Calculated properties

[DFT-HSE06] CoRuHfSi (F-43m): lowest ω_opt(Γ) (< 0 if imaginary) = 199.6 cm^-1
[DFT-PBEsol] Au4Ti (I4/m), (110) biaxial strain, ε = +2.4%: lowest ω_opt(Γ) (< 0 if imaginary) = 70.14 cm^-1
[MACE-MPA-0 (machine-learned potential)] BaPdGe3 (I4mm): lowest ω_opt(Γ) (< 0 if imaginary) = 84.19 cm^-1
[DFT-r2SCAN] ordered In0.4Al0.6P0.2As0.8 (I-4m2), 2 GPa: lowest ω_opt(Γ) (< 0 if imaginary) = 49.56 cm^-1, mean electronic dielectric constant ε∞ = 9.090, static refractive index n(0) averaged over directions = 3.015